Simulation summary

interstitial hydrogen in amorphous indium gallium oxide (In:Ga = 1:2), Fermi level at the conduction band minimum, against ½H2; HISS (remark: a learned potential made the glass; the activation energy is too high, to judge by measurements); standard deviation over samples of the lowest formation energy plus long-range migration barrier, charge +1: 0.12 eV
Te-I, $\mathrm{Si_{i}}$ center; r²SCAN+rVV10 with HSE06 band edges (remark: an unsure finite-size correction; a lower state may be missing; spin-orbit coupling matters here, and is left out; a charge may not be stable; this method missed its lab check); (+2/+1) CTL above the VBM: 0.24 eV; (+2/+1) CTL below the CBM: 0.37 eV; (+1/0) CTL above the VBM: 0.28 eV; (+1/0) CTL below the CBM: 0.34 eV
otherwise hydrogen-covered silicon (001)-(2×1) surface, reaction PH2* + H* → PH* + H2(g) (elimination from an adsorbed fragment; the group's H leaves with the other site's H, and its P atom bonds to that site) at the two atoms of one dimer (Si-PH2 and Si-H), 2.36 nm² cell; RPBE//r²SCAN+rVV10 (remark: not checked against measurements; a spin crossing wasn't calculated); forward reaction barrier, E$_a$,fwd: 2.31 eV; reverse barrier height with respect to the products in their adsorbed state: 1.27 eV
otherwise hydrogen-covered silicon (001)-(2×1) surface, reaction SiHCl3(g) → SiHCl2* + Cl* (dissociative adsorption; SiHCl2 goes to the Ge atom and Cl to the Si atom) at the two atoms of one dimer (bare Si and bare Ge), 2.36 nm² cell; RPBE//r²SCAN+rVV10 (remark: not checked against measurements); pre-reaction adsorption energy, negative when bound: 0.16 eV; reaction energy from separated reactants to product: -1.22 eV
first transition state in the aqueous cleavage of the Zn-O bond of Zn(OH)(H2O)2-OZn(OH)(H2O)2 (a cluster model of an oxide of In, Ga, Zn or Sn, such as IGZO or ITO) by H3PO4, 3 further explicit waters, etchant at 1 mol/L, a path on which the metal first binds the new group; at this point: Zn-O forms; B3LYP-D4/C-PCM; Zn–O distance to the leaving group: 1.947 angstrom; modulus of the imaginary frequency ω$_i$: 65 cm-1; internuclear distance of the nascent Zn–O bond: 2.989 angstrom; angle of the bond being formed to the leaving-group bond: 85 degrees
glassy InGaZnO$_4$, Zn atom (bonded to 4 O; 3.96 Å from the defect) at an O vacancy (charge +2; the missing O was bonded to 2 In and 1 Zn; nearest metals In at 2.0 Å, In at 2.1 Å, Zn at 2.8 Å, Zn at 3.5 Å and Ga at 3.6 Å); LAK on r²SCAN geometries (remark: such values missed their lab check; a learned potential made the glass; includes a lasting rearrangement of the glass); ⁶⁷Zn NMR quadrupolar coupling parameter C_Q: 33.0 MHz
Al substituting for one Mo atom in the first layer of the Mo(100) surface; RPBE on rescaled rev-vdW-DF2 geometries (remark: the same calculation in rev-vdW-DF2 missed its lab check on pure metals); substitutional formation energy E$_{form}$ (Al supplied by solid aluminum, Mo removed to solid molybdenum): -1.49 eV; E$_{segr}$ from a like site at 4.6 Å depth to this site (negative if exothermic): -1.36 eV
amorphous In-Ga-Zn oxide (In:Ga:Zn = 2:1:3), O atom (bonded to 2 In and 2 Zn; 2.92 Å from the defect) at an O vacancy (charge 0; the missing O was bonded to 2 In and 2 Zn; nearest metals Zn at 1.6 Å, In at 1.7 Å, In at 2.4 Å, Zn at 2.4 Å and Zn at 3.7 Å); r2SCAN (remark: such values missed their lab check; a learned potential made the glass); electric quadrupole coupling constant C_Q of the O-17 nucleus: -3.28 MHz; asymmetry η$_Q$ of the quadrupole coupling tensor: 0.75
WOCl$_4$(ads) on clean Ir(111), coverage 0.98 per nm², reacted: split into WOCl3 (on Ir) and Cl (on Ir), 1 W-Cl bond opened; rev-vdW-DF2 (remark: the same calculation in r2SCAN+rVV10 missed its lab check; other products may be lower); reaction energy for chemisorption from the gas, with reaction at the surface (negative = exothermic): -2.71 eV
amorphous In-Ga-Zn-O (In:Ga:Zn = 1:1:2), Zn atom (neighbours O at 1.95, 1.98 and 2.07 Å; H at 1.58 Å; nearest metal Zn at 2.81 Å; 1.58 Å from the defect) at an O vacancy holding one H (charge -1; as H on metal; the missing O was bonded to 1 In and 2 Zn; nearest metals Zn at 1.6 Å, Zn at 1.9 Å, In at 2.0 Å, Zn at 3.0 Å and Zn at 3.1 Å); HSE06 ΔSCF on r²SCAN geometries (remark: not checked against measurements; a learned potential made the glass; it may ionize in a larger cell; metals trap two of the electrons, and in HSE06 such forms are almost never as stable as charge +1; without the cell's charged background, about 0.2 eV higher per unit of positive charge); Zn 2p core-level binding energy shift relative to the Zn average in the defect-free film: -0.06 eV
amorphous SiO$_2$ with a methylated surface, used as a model of SiOCH, having 2.8 Si-CH$_3$ and 1.4 OH per square nanometer, reaction CHO2* + H2 → HCOOH + H* at a full inhibitor layer of HCOOH (bound by HCOOH + OH* → CHO2* + H2O; 1.4 per nm²), 1.45 nm² cell, gas at 10 Pa; transition-state theory on ωB97M-V//r²SCAN+rVV10 (remark: r2SCAN+rVV10 missed its lab check on layers' densities and losses; one patch of a glass that a learned potential made; the loss may only thin the layer; the slab may have a lower form); base-10 logarithm of the per-site net rate in s⁻¹ at 150 °C, assuming no competing reactions: -21.9; base-10 logarithm of the per-site net rate in s⁻¹ at 250 °C, assuming no competing reactions: -17.3; base-10 logarithm of the per-site net rate in s⁻¹ at 350 °C, assuming no competing reactions: -14.2; base-10 logarithm of the per-site net rate in s⁻¹ at 450 °C, assuming no competing reactions: -12.0
monoclinic HfO$_2$, $\mathrm{F_{O}}$-$\mathrm{Al_{Hf}}$ associate, charge +1, spin 1/2, on the O site with 3 Hf at a mean 2.08 Å, about C1 symmetry, nucleus: Al with 5 O at 1.84 to 2.00 Å, part of the defect, 2.91 Å from the atom with the most spin; r²SCAN on HSE06 geometries (remark: a lower, rearranged state exists; the isotropic part lacks core polarization); ²⁷Al Fermi contact coupling A$_{iso}$: -4.28 MHz; axial part b of the aluminum-27 hyperfine interaction (A∥ = A$_{iso}$ + 2b): 0.41 MHz
amorphous In-Ga-Zn oxide (In:Ga:Zn = 2:1:1), O atom (bonded to 2 In and 1 Zn; 2.83 Å from the defect) at an O vacancy holding one H (charge +1; as H on metal; the missing O was bonded to 2 In and 1 Ga; nearest metals In at 2.1 Å, In at 2.4 Å, Zn at 2.6 Å, Ga at 2.7 Å and Zn at 3.1 Å); r2SCAN (remark: not checked against measurements; a learned potential made the glass; without the cell's charged background, about 0.2 eV higher per unit of positive charge; with the core hole its sign may differ); O 1s binding energy shift without final-state effects, relative to the O average in the defect-free film: -0.48 eV; ΔE$_B$(O 1s, initial state) with respect to the same site in the defect-free cell: 0.12 eV
Sr-substituted polar orthorhombic Hf$_{0.5}$Zr$_{0.5}$O$_2$ with Sr on 3.12% of cation sites and 1.56% of the O sites vacant to compensate it, (001) film at -3% biaxial strain, one quasi-random Zr16Hf15SrO63 cell; r2SCAN (remark: not checked against measurements); a-axis length: 5.119 angstrom; b-axis lattice constant: 4.905 angstrom; cell parameter c: 5.207 angstrom
hydroxyl-terminated α-Al$_2$O$_3$(0001), 15.3 bridging OH per nm², reaction O-MoCl4* + H2O → O-MoCl3(OH)* + HCl (co-reactant's ligand exchange; following O-H* + MoCl5 → O-MoCl4* + HCl; the grafted Mo is bonded to one O of the surface), 1.37 nm² cell; transition-state theory on r²SCAN+rVV10 (remark: this method missed its lab check on barriers; the products lie above the transition state); log10(k/s⁻¹) from the adsorbed state at 300 °C: 5.1; log10(k/s⁻¹) from the adsorbed state at 400 °C: 6.2
amorphous In-Ga-Zn-O (In:Ga:Zn = 4:2:3), H atom (neighbours Ga at 1.60 Å (which has 3 O), Zn at 1.96 Å (4 O); nearest O at 2.34 and 2.46 Å) at interstitial H (charge -1; as H on metal; nearest metals Ga at 1.6 Å, Zn at 2.0 Å, In at 2.7 Å, Zn at 3.0 Å and Zn at 3.3 Å); HSE06 on r²SCAN geometries (remark: such values missed their lab check, which had only other elements; a learned potential made the glass; usually not the lowest form at this charge); ²H quadrupolar coupling constant (C_Q): 0.060 MHz; asymmetry η$_Q$ of the quadrupole coupling tensor: 0.43